Calculated properties

When AsF<sub>2</sub>Mn [P2<sub>1</sub>/m, monoclinic] is calculated with r2SCAN+U+rVV10, the magnetic moment per atom is 0.00 μ_B/atom.

When Ba<sub>3</sub>PtSr<sub>2</sub> [Immm, orthorhombic] is calculated with r2SCAN, the magnetic moment per atom is 0.00 μ_B/atom.

When NaCoCl4 [P-1] is calculated with r2SCAN+U, the magnetic moment per atom is 0.00 μ_B/atom.

When MnSi<sub>3</sub>V<sub>12</sub> [Pmmm, orthorhombic] is calculated with r2SCAN, the magnetic moment per atom is 0.06 μ_B/atom.

We ran r2SCAN+rVV10 on Ba<sub>3</sub>Ni [Cmcm, orthorhombic] and found that its magnetic moment per atom is 0.00 μ_B/atom.

We ran r2SCAN+rVV10 on BrFr<sub>2</sub>N<sub>2</sub> [C2/m, monoclinic] and found that its magnetic moment per atom is 0.00 μ_B/atom.

When Cl<sub>3</sub>Zr [P6<sub>3</sub>/mcm, hexagonal] is calculated with revPBE (remark: it relaxed far from the starting structure), the magnetic moment per atom is 0.00 μ_B/atom.

We ran r2SCAN+rVV10 on IrTe<sub>2</sub>Y<sub>3</sub> [Immm, orthorhombic] and found that its magnetic moment per atom is 0.00 μ_B/atom.

We ran r2SCAN on Ca<sub>2</sub>La<sub>3</sub>Mg<sub>2</sub> [Cmmm, orthorhombic] and found that its magnetic moment per atom is 0.00 μ_B/atom.

We ran r2SCAN+U on LaVO3 [P21/c] and found that its magnetic moment per atom is 0.00 μ_B/atom.

We ran r2SCAN on Ba2CeNpO6 [Fm-3m] and found that its magnetic moment per atom is 0.30 μ_B/atom.

When Ti4VZn5 [Pmmm] is calculated with r2SCAN, the magnetic moment per atom is 0.00 μ_B/atom.

We ran r2SCAN on CuSF [P-1] and found that its magnetic moment per atom is 0.00 μ_B/atom.

We ran r2SCAN+rVV10 on Ba<sub>8</sub>FRh<sub>2</sub> [C2/m, monoclinic] and found that its magnetic moment per atom is 0.00 μ_B/atom.

We ran r2SCAN on CaCoLa<sub>2</sub> [R3m, rhombohedral] and found that its magnetic moment per atom is 0.00 μ_B/atom.

We ran r2SCAN+U on O<sub>11</sub>SrV<sub>6</sub> [P2<sub>1</sub>/m, monoclinic] and found that its magnetic moment per atom is 0.33 μ_B/atom.

When Ba5P2O [Pnma] is calculated with r2SCAN+rVV10, the magnetic moment per atom is 0.00 μ_B/atom.

We ran r2SCAN on Sr2CuSi [Amm2] and found that its magnetic moment per atom is 0.00 μ_B/atom.

We ran r2SCAN+U on CuFe<sub>4</sub>MnO<sub>8</sub> [F-43m, cubic] and found that its magnetic moment per atom is 1.00 μ_B/atom.

When CsI<sub>6</sub>MnSr [P1, triclinic] is calculated with r2SCAN+U+rVV10, the magnetic moment per atom is 0.00 μ_B/atom.

When K<sub>4</sub>Pu<sub>3</sub>S<sub>8</sub>Ti [R-3m, rhombohedral] is calculated with r2SCAN+rVV10, the magnetic moment per atom is 1.00 μ_B/atom.

When AgCl<sub>6</sub>OsRb [P1, triclinic] is calculated with r2SCAN+rVV10, the magnetic moment per atom is 0.00 μ_B/atom.

We ran r2SCAN+rVV10 on Ba<sub>2</sub>NiRuSi<sub>2</sub> [P-4m2, tetragonal] and found that its magnetic moment per atom is 0.00 μ_B/atom.

We ran r2SCAN+rVV10 on AsNaPdRb [P2<sub>1</sub>/m, monoclinic] and found that its magnetic moment per atom is 0.00 μ_B/atom.